rVV10 predicts that Sc₂STeSe in No. 10 (remark: without LO-TO splitting) has a highest zone-center phonon of 283 cm⁻¹.

SG4 predicts that PbAlCa$_6$O$_2$ in #225 has a bulk modulus of 55 GPa.

r2SCAN gives Cd2HgZn3S6 in P3m1 (-1% biaxial strain in the (10-10) plane) a calculated band gap of 1.29 eV.

r2SCAN gives NbAs$_2$ (niobium diarsenide) in #12 (under biaxial strain of +0.5% in the (001) plane) a lowest optical phonon at the zone centre (negative if imaginary) of 133.6 cm⁻¹.

r2SCAN predicts that PbNa$_2$Se$_2$ in #164 has a volume of 27.3 Å³ per atom.

PBEsol gives WSi in P213 a volume of 14.2 Å³ per atom.

revTPSS gives Al$_4$Se$_3$SCl$_4$ in #1 a calculated band gap of 3.75 eV.

WC predicts that CoVZr in #74 (remark: doubtful: it includes the strain energy of another functional's geometry) has an energy of mixing from V2Co and Zr2Co in the I4/mcm structure of -69.15 meV/atom.